formula & case & theory & remark & result \\
\hline
bare Cu(111) & reaction MoCl5 → MoCl4* + Cl* at a full inhibitor layer of 3-hexyne (bound by hexyne → C6H9* + ½ H2; 2.7 per nm²), less one molecule per cell,, 1.48 nm² cell & optB88-vdW//r2SCAN+rVV10 & not checked against measurements; an unconfirmed saddle; the inhibitors move aside, over an unknown barrier & transition-state energy relative to the separated reactants -2.57 eV; E_a from the adsorbed state 0.17 eV; change in transition-state energy due to the inhibitor (inhibited − uninhibited, most favorable site on each) -0.13 eV \\
amorphous SiO2 surface with an OH density of 4.1 nm⁻² & reaction O-H* + WCl5 → O-WCl4* + HCl at a full inhibitor layer of bis(dimethylamino)dimethylsilane (bound by SiMe2(NMe2)2 + H* → SiC4H12N* + C2H7N; 2.1 per nm²), less one molecule per cell,, 1.45 nm² cell & r2SCAN+rVV10 & not checked against measurements; one patch of a glass that a learned potential made; the reference layer relaxed to a lower form; the slab has a lower form & transition-state energy relative to the separated reactants 0.10 eV; E_a from the adsorbed state 1.04 eV; change in transition-state energy due to the inhibitor (inhibited − uninhibited, most favorable site on each) 0.64 eV; adsorbed-product state energy with respect to the isolated reactants -0.38 eV; overall energy change of reaction from isolated reactants to isolated products -0.21 eV \\
clean W(110) & reaction MoCl5 → MoCl4* + Cl* at a full inhibitor layer of CF3COOH (bound by CF3COOH → C2OF3* + O* + ½ H2; 3.4 per nm²), 1.48 nm² cell & rev-vdW-DF2//r2SCAN+rVV10 & not checked against measurements; from a constrained structure, not a true saddle & transition-state energy relative to the separated reactants -0.59 eV; change in transition-state energy due to the inhibitor (inhibited − uninhibited, most favorable site on each) 5.55 eV \\
bare (100) face of TiN & reaction [C2H3O2]* + Mo(C6H6)2 → [C2H3O2]Mo(C6H6)* + C6H6 at a full inhibitor layer of acetic acid (bound by AcOH → C2H3O2* + ½ H2; 5.6 per nm²), less one molecule per cell,, 1.78 nm² cell & optB88-vdW//r2SCAN+rVV10 & not checked against measurements; a structure isn't fully relaxed; from a constrained structure, not a true saddle & transition-state energy relative to the separated reactants 2.31 eV \\